Computed values

LDA run on rock salt Al0.75Sc0.25N with P on 4.17% of the anion sites, no applied stress, one SQS realization with cell contents Al36Sc12P2N46 (remark: the same calculation in HSE06 missed its lab check) finished: theoretical band gap (counting any defect levels) = 0.84 eV
ωB97M-V//ωB97X-D3(BJ) run on gaseous IrO(hfac)(CO), hfac: hexafluoroacetylacetonate finished: ground-state spin multiplicity = 3
LAK on r2SCAN geometries run on reduced-density amorphous InGaZnO4 (ρ = 4.75 g cm⁻³), In atom (neighbours O at 2.12, 2.13, 2.18 and 2.32 Å; nearest metal Ga at 2.97 Å; 1.69 Å from the defect) with the most spin in its sphere at an O vacancy with one H 3.1 Å away (charge 0; as H on metal; the missing O was bonded to 1 In, 1 Ga and 1 Zn; the metals nearest to the vacant site are In at 1.7 Å, Zn at 2.2 Å, Zn at 3.2 Å, In at 3.4 Å and Ga at 3.4 Å) (remark: a learned potential made the glass; this form is never the stable one in HSE06) finished: net s spin on the atom (in its PAW sphere) = 0.184 electrons, net p spin on the atom (in its PAW sphere) = 0.099 electrons, net d spin on the atom (in its PAW sphere) = -0.005 electrons
RPBE//rev-vdW-DF2 run on cleavage of SiH3Cl* into SiH2Cl* + H* on a Mo3Si(110) slab terminated by Si and pre-covered by 3.7 N(CH3)2 per nm², A = 1.35 nm² (remark: the layer rearranges into a higher form than its reference, and a lower one may exist; the search may have missed a lower arrangement of the layer) finished: reverse activation barrier from the separately adsorbed products = 0.32 eV, energy of the transition state relative to the gas-phase reactant = 0.17 eV, energy of the transition state less that on the clean surface, both relative to the gas = 0.91 eV
HISS run on interstitial H near the HfO2/Ge(001) interface, 0.2 Å into the amorphous HfO2 from interface 1, the upper (001) face of Ge against HfO2, bonded to 1 O at charge +1, bonded to 1 O at charge -1 (remark: one site in one model; includes a wider rearrangement of the stack; the H stays a proton, with its electrons on the stack's own atoms; not converged with the cell's size; the same calculation in HSE06 missed its lab check) finished: effective correlation energy U (charge 0) = -0.63 eV
transition-state theory on HSE06-D3(BJ)//r2SCAN+rVV10 run on α-cristobalite SiO2(101) with 4.9 single silanols per nm², reaction O-Sn(NMe2)2(OH)* + H2O → O-Sn(NMe2)(OH)2* + HNMe2 (co-reactant's ligand exchange; following O-H* + Sn(NMe2)4 → O-Sn(NMe2)3* + HNMe2 and then O-Sn(NMe2)3* + H2O → O-Sn(NMe2)2(OH)* + HNMe2; the grafted Sn is bonded to one O of the surface), 1.63 nm² cell (remark: r2SCAN+rVV10 missed its lab check on barriers; the products lie above the transition state) finished: log10 of the rate constant of crossing the barrier in s⁻¹ (from the adsorbed state, 300 °C) = 8.7, log10 of the rate constant of crossing the barrier in s⁻¹ (from the adsorbed state, 400 °C) = 9.2
HSE06 run on rhombohedral BaTiO3 (R3m), Si on O's site (remark: an unsure finite-size correction; the host's gap is unsure) finished: transition level above valence band (+6/+4) = 2.66 eV, transition level below conduction band (+6/+4) = 1.50 eV
r2SCAN+rVV10 run on HBr/α-MoO3(010) adsorption system (10.8 molecules nm⁻², initially clean surface), cell area 1.29 nm² (remark: a rebuilt layer, which a real surface needn't reach; from a provisional projection; the slab may be too thin) finished: mean ICOHP of the intact back bonds to O before the modification (lifted surface Mo bonded to 3 Br of the added atoms) = -2.73 eV, mean ICOHP of the intact back bonds to O after the modification (lifted surface Mo bonded to 3 Br of the added atoms) = -10.23 eV
rev-vdW-DF2 run on subsurface interstitial F under the Ru/Si-terminated CsCl-type RuSi(110) surface, the most weakly bound atom of an adsorbed layer of 9.6 F atoms/nm² (7 per cell), with the others left on the surface, most stable site up to 2.15 Å deep (remark: a host atom moved far off its site; metastable, as a structure with a displaced host atom lies over 1 eV lower) finished: height of F above the clean surface's top atoms = -2.24 Å, distance from F to the nearest Si = 1.65 Å, distance from F to the nearest other F of the layer = 3.97 Å, Bader charge of F = -0.92 e
HSE06 run on interstitial H near the SiO2/GaN(1-100) interface, 2.9 Å into the amorphous SiO2 from interface 2, bonded to 1 O at charge +1, bonded to 2 Ga at charge -1, Fermi level at the VBM of GaN, against H2 molecules (remark: one site in one model; not checked against measurements) finished: formation energy (charge 0) = 2.27 eV
ωB97X-D3(BJ) run on gas-phase protolysis MoH(NH2)Cp2 + NH3 → Mo(NH2)2Cp2 + H2 finished: Mo-H distance (reacting bond in the first reactant) = 1.66 Å, Mo-H Mayer bond order (reacting bond in the first reactant) = 0.82, Hirshfeld charge on the Mo in the first reactant = 0.47 e, H-N distance (reacting bond in the second reactant) = 1.01 Å, H-N Mayer bond order (reacting bond in the second reactant) = 1.00
r2SCAN with semicore states run on amorphous In-Ga-O with In:Ga = 1:1, O atom (bonded to 1 In and 2 Ga at 1.86 to 2.19 Å), quenched sample no. 7, free of defects (remark: such values missed their lab check; a learned potential made the glass) finished: quadrupole coupling C_Q of ¹⁷O = 6.36 MHz
r2SCAN run on GaAl7N8 (Cm), Li atom occupying an Al lattice site (LiAl), ordered compound, not a random alloy, Wyckoff site 2a, 4 × N at d_avg = 1.90 Å finished: distance from the Li atom to its nearest neighbour, N (charge -1) = 1.96 Å, displacement of the Li atom from the lattice site (charge -1) = 0.20 Å
PBEsol run on amorphous Si3N4 with 4.3 F and 4.3 NH per nm², band of the Si-F stretch of F bonded to Si (the higher in wavenumber of 2 such; one mode per cell), simulation cell of 1.2 nm² (remark: not checked against measurements; one small patch, and a learned potential made the glass) finished: infrared intensity (per cell, field normal to the surface) = 110 km/mol
HSE06 run on cubic Dy2O3, In on Dy's site, on the 8a site with 6 O neighbours at a mean 2.28 Å (remark: a charge may not be stable; a further charge may be stable) finished: highest stable charge = 0.00 e
r2SCAN run on rhombohedral LaAlO3 (R-3c), interstitial In, in the lowest form on its migration path (remark: rough, as the host's stress is far from linear; depends on the cell's size; a rival form or path lies close; not checked against measurements) finished: relaxation volume (charge +1, Fermi level at the valence band top) = 31.7 Å³, relaxation volume (charge +1, Fermi level at the conduction band bottom) = 30.8 Å³
DD-PBE0 on HSE06 geometries run on hexagonal La2O3, Al–H complex (Al_La–H_i), charge 0, spin 1/2, about C1 symmetry, nucleus: La with 7 O at 2.41 to 2.99 Å, 3.8 Å from the atom with the most spin (remark: this charge is never the stable one; the cell is far too small for this state) finished: net spin on the atom (in its Voronoi cell) = 0.121 electrons
PBE0-D3(BJ)/SMD//B3LYP-D4 run on HCl(aq) + Ga(OH)2(OGaCl2(H2O))(H2O)(aq) → GaCl3(H2O)(aq) + Ga(OH)3(H2O)(aq), undissociated solutes at 1 mol L⁻¹ in pure water, no explicit solvent molecules (remark: checked against only a few measurements) finished: Gibbs energy of reaction at 25 °C = -17.5 kJ/mol
ωB97M-V//ωB97X-D3(BJ) run on gas-phase conversion of TiHBr3 to TiH2Br2 via protonolysis by H2 with release of HBr (remark: this method missed its lab check on transition metals' reaction enthalpies) finished: reaction enthalpy at 298 K = 175.5 kJ/mol, Gibbs energy of reaction at 100 °C and 1 bar = 162.6 kJ/mol, Gibbs energy of reaction at 200 °C and 1 bar = 158.8 kJ/mol, Gibbs energy of reaction at 300 °C and 1 bar = 155.1 kJ/mol, Gibbs energy of reaction at 400 °C and 1 bar = 151.3 kJ/mol
r2SCAN+rVV10//rev-vdW-DF2 run on the reaction AlH3I* → AlH2I* + H* on Al/Cu-terminated η2-CuAl(001) (axes b < c < a) (remark: this method puts whole depositions too far uphill) finished: reaction energy (each species adsorbed separately) = 0.34 eV
r2SCAN-D4/SMD//B3LYP-D4 run on the aqueous cleavage of the Si-O bond of SiH(GeH3)2-OH (a cluster model of SiGe) by HF, 3 further explicit waters, etchant at 1 mol/L, associative path (remark: this method missed its lab check) finished: Gibbs energy barrier at 25 °C (largest rise from the reactants or any minimum reached first) = 49.9 kJ/mol, log10 of the Eyring rate per bond in s⁻¹ (25 °C, 1 mol/L of etchant) = 4.0
ωB97M-V/C-PCM//B3LYP-D4 run on the aqueous cleavage of the Ge-Ge bond of GeH(GeH3)2-GeH3 (a cluster model of germanium) by water (helped by NH3), 3 further explicit waters, etchant at 1 mol/L, direct path with no adduct (remark: this method missed its lab check; ωB97M-V's barriers for Ge and SiGe are far above those from measured etch rates) finished: Gibbs energy barrier at 25 °C (largest rise from the reactants or any minimum reached first) = 150.0 kJ/mol, log10 of the Eyring rate per bond in s⁻¹ (25 °C, 1 mol/L of etchant) = -13.5
r2SCAN run on CaF2 (Fm-3m), interstitial Co (remark: a lower state may be missing) finished: unpaired electrons (charge +3) = 4, unpaired electrons (charge +2) = 3, unpaired electrons (charge +1) = 2, unpaired electrons (charge 0) = 3, unpaired electrons (charge -1) = 2, unpaired electrons (charge -2) = 1
HSE06 run on zinc blende SiGe, Zn interstitial (Zn_i), an ordered alloy, charge +1, spin 1/2, about Td symmetry, nucleus: Ge with 4 Si at 2.40 to 2.47 Å and 1 Zn at 2.83 Å, 2.83 Å from the atom with the most spin, mean of 6 alike (remark: the isotropic part lacks core polarization) finished: principal ⁷³Ge hyperfine value (smallest in size) = -12.6 MHz, principal ⁷³Ge hyperfine value (middle in size) = -13.0 MHz, principal ⁷³Ge hyperfine value (largest in size) = -13.8 MHz
harmonic transition-state theory on optB88-vdW//rev-vdW-DF2 run on Cl loss from SiCl4* to give SiCl3* and Cl* on the Si-terminated (111) facet of NiSi2 already carrying 15.6 Si adatoms per nm², A = 1.15 nm² (remark: the same calculation in rev-vdW-DF2 missed its lab check on clean surfaces' barriers; may be too fast, as any rise to the separated fragments isn't counted) finished: log10 of the forward rate constant in s⁻¹ (200 °C) = 6.3, log10 of the forward rate constant in s⁻¹ (300 °C) = 7.4, log10 of the forward rate constant in s⁻¹ (400 °C) = 8.1, log10 of the reaction probability per collision from the gas (300 °C) = -4.7
DD-r2SCAN run on Si2N2O (Cmc21), Pd interstitial (Pd_i), lowest-energy structure on the migration pathway (remark: not checked against measurements) finished: lowest principal value of the elastic dipole (positive if it expands the crystal) (charge 0) = 2.9 eV, middle principal value of the elastic dipole (positive if it expands the crystal) (charge 0) = 3.3 eV, highest principal value of the elastic dipole (positive if it expands the crystal) (charge 0) = 4.7 eV
optB88-vdW//rev-vdW-DF2 run on OH adsorbed on Mo(321) precovered with 2.7 CH2CHCH2 per nm², 1.11 nm² cell (remark: the same calculation in rev-vdW-DF2 missed its lab check on clean surfaces) finished: formation energy (against H2O(g) and H2(g)) = -1.58 eV, change in adsorption energy from the clean surface (positive if weaker) = 0.28 eV
PBEsol run on a 6-atom Mg cluster on bare Si(100), with buckled dimers (p(2×2)), lowest form found, unreacted with the surface (remark: the same calculation in r2SCAN+rVV10 missed its lab check; may include a change of the surface itself; an atom lies within the surface; a cluster changed between flat and heaped in this method) finished: binding energy per atom against isolated adatoms (positive if bound) = 0.14 eV, energy to detach one atom as an isolated adatom = 0.30 eV, energy per atom relative to the bulk metal = -0.28 eV, binding energy per atom against free atoms (positive if bound) = 2.00 eV, energy to split into adsorbed clusters of 4 and 2 atoms = 0.38 eV, energy to split into adsorbed clusters of 3 and 3 atoms = 0.76 eV
HISS run on carbon substituted for silicon near the interface of SiO2 with the (1-100) face of 4H-SiC, 0.3 Å from interface 1 in a-SiO2, coordinated by 1 C and 3 O (remark: one site in one model; shallow levels aren't counted; includes a wider rearrangement of the stack; involves a charge that breaks a bond of the interface's own) finished: stable charge with the Fermi level at the VBM of 4H-SiC = 0.00 e, stable charge with the Fermi level at the CBM of 4H-SiC = -2 e
HSE06 on r2SCAN geometries run on amorphous In-Ga-Zn oxide (In:Ga:Zn = 2:1:2), O atom (bonded to 3 In and 1 Zn; 3.00 Å from the defect) at an O vacancy with one H 2.2 Å away (charge -1; as H on metal; the missing O was bonded to 1 In and 3 Zn; the metals nearest to the vacant site are Zn at 1.5 Å, In at 1.9 Å, Zn at 2.4 Å, Zn at 2.5 Å and Zn at 3.7 Å) (remark: such values missed their lab check; a learned potential made the glass; metals trap two of the electrons, and in HSE06 such forms are almost never as stable as charge +1) finished: quadrupole coupling C_Q of ¹⁷O = 1.44 MHz
r2SCAN+rVV10 on rev-vdW-DF2 geometries run on bare wurtzite ZnO(10-10), ordered monolayer of the sulfonic acid C6H6O3S (R-SO3H → RSO3* + H*, R = phenyl, H* on a surface anion), 3.98 molecules per nm², 2 per cell (remark: not checked against measurements) finished: reaction energy per molecule (from the uncoated surface and the gas, negative if favourable) = -2.97 eV
r2SCAN run on Pd2Al3 (P-3m1), isolated 0.84 nm thick (11-20) slab, 4-layer slab at 300 K, current in the [1-100] direction (remark: not checked against measurements) finished: ballistic conductance per width (Fermi level shifted by -0.2 eV) = 6.75 G₀/nm, ballistic conductance per width (Fermi level shifted by -0.1 eV) = 6.42 G₀/nm, ballistic conductance per width (Fermi level shifted by +0.1 eV) = 7.18 G₀/nm, ballistic conductance per width (Fermi level shifted by +0.2 eV) = 6.96 G₀/nm